Computed values

* rhombohedral Co2BO3F (R-3c, #167): HSE06 hybrid DFT (remark: not the ground state) incompressibility 87 GPa